First-principles data

Within DFT (r2SCAN), GdNiO3 (Pnma) is found to have a V/N of 10.7 Å³ per atom.
hexagonal WMoSe$_2$S$_2$ (P$\bar{6}$m2, hexagonal) (carriers: electrons) was studied in a model fitted to full electron-phonon transport (PBEsol, on bands fitted to HSE06's, with spin-orbit coupling), where its optimized power factor S²σ for electron doping (directional mean, model calibrated on full matrix elements) equals 43 μW/(cm K²).
monoclinic MgPdCu$_2$AuBi (Cm, monoclinic) was studied in DFT (r2SCAN), where its net magnetic moment μ equals 0.00 Bohr magnetons per atom.
Within hybrid DFT (HSE06), triclinic LiLa$_2$VO$_6$ (P$\bar{1}$, triclinic) is found to have a calculated band gap of 4.47 eV.
the orthorhombic potassium orthovanadate(210) surface (Pnma, orthorhombic) was studied in r2SCAN+U, where its surface energy σ equals 0.36 J/m2.
HfOS (P213) was studied in r2SCAN+rVV10, where its ρ$_{calc}$ equals 8.28 g/cm^3, its formation energy with respect to competing phases equals -19 meV per atom and its cohesive energy of the solid equals 7.06 eV atom⁻¹.
Within DFT (r2SCAN), the trigonal GaGeP(01$\bar{1}$3) surface (P3m1, trigonal) (remark: may be polar) is found to have a surface energy σ of 1.06 J/m2.
Within r2SCAN+DMFT at 600 K with a fixed double counting, Ta$_6$Co$_{16}$Si$_7$ G phase (double counting: fixed, bands: r2scan, kelvin: 600) (remark: with mostly assumed scattering) is found to have a S²σ (paramagnetic, DMFT, T = 600 K) of 0.1 μW/(cm K²) and an electronic thermal conductivity κ$_e$ in the paramagnetic state at 600 K from DMFT of 8.0 W m⁻¹ K⁻¹.
Within a calculation of effective masses (r2SCAN on HSE06+D3's structure, without spin-orbit coupling), beta-tellurium dioxide is found to have a magnitude of the exchange splitting of the conduction band edge of 0.00 eV, an energy separation to the next conduction band at the CBM of 0.54 eV, a minimum splitting between the top two valence bands near the VBM of 0.02 eV, a smallest principal effective mass of holes of 0.84 m0, a m$_h$* along the heaviest direction of 2.56 m0 and a depth of the highest opposite-spin valence state below the valence band maximum of 0.00 eV.
Within DFT (r2SCAN), trigonal TiTaVC$_3$ (P3m1, trigonal) is found to have a B$_0$ of 301 GPa.
Within DFT (r2SCAN), the (20-21) surface of HfN (P63/mmc) is found to have a surface energy σ of 2.22 J/m2.
V3CoBe3B2 (P-62m) was studied in DFT (r2SCAN), where its room-temperature resistivity equals 65.0 μΩ cm.
CuSiO3 (Pmma) was studied in r2SCAN+U, where its ρ$_{calc}$ equals 4.01 g/cm^3 and its formation energy with respect to competing phases equals 35 meV per atom.
Within r2SCAN+rVV10, orthorhombic FeSeS (Pbca, orthorhombic) is found to have a rigidity modulus of 122 GPa and a Young's modulus of 285 GPa.
Within r2SCAN+rVV10, BaTiTeO6 (Pmc21) is found to have a V/N of 12.9 Å³ per atom.
rhombohedral W$_3$TeO$_{12}$ (R$\bar{3}$, rhombohedral) was studied in r2SCAN+U, where its calculated band gap equals 2.51 eV.
Within DFT (r2SCAN), orthorhombic MgHfO$_2$F$_2$ (Cmmm, orthorhombic) is found to have a V/N of 12.0 Å³ per atom.
trigonal Mg$_4$B$_7$F (P$\bar{3}$m1, trigonal) was studied in DFT (r2SCAN), where its net magnetic moment μ equals 0.00 Bohr magnetons per atom.
Within DFT (r2SCAN), orthorhombic Ni$_2$SnAs (Pmmn, orthorhombic) is found to have a ρ$_{calc}$ of 8.38 g/cm^3, a formation energy with respect to competing phases of -26 meV per atom, a cohesive energy of the solid of 4.14 eV atom⁻¹ and a DOS at the Fermi level of 0.62 per eV per atom.
Within DFT (r2SCAN), tetragonal NaBaCdGaS$_4$ (I$\bar{4}$, tetragonal) is found to have a net magnetic moment μ of 0.00 Bohr magnetons per atom.
orthorhombic TiWO$_2$ (Pmn2$_1$, orthorhombic) was studied in DFT (r2SCAN), where its calculated band gap equals 0.00 eV.
NaSc2PS2 (R-3m) was studied in G₀W₀@r2SCAN, where its electron Fermi-surface complexity factor from one-shot GW equals 6, its minimum eigenvalue of the G0W0 electron effective mass tensor equals 0.41 m0, its maximum eigenvalue of the G0W0 electron effective mass tensor equals 2.09 m0, its assured n-type complexity factor calculated with G0W0 equals 6 and its assured electron DOS mass m$_{de}$ from one-shot GW equals 1.83 m0.
α-silver gallium oxide (R$\bar{3}$m, rhombohedral) (shells: Ag 4d O 2p) was studied in PBEsol-1/2 on Ag 4d and O 2p, where its difference between the direct and fundamental band gaps (PBEsol-1/2 on Ag 4d and O 2p) equals 1.18 eV.
Within DFT (r2SCAN), the (110) surface of ReTcB4 (Pmm2) is found to have a surface energy σ of 2.61 J/m2.